compound & space group & method & net moment [μB per atom] \\
\hline
Na3MnPu2Se6 & C2/m & r²SCAN+rVV10 & 1.17 \\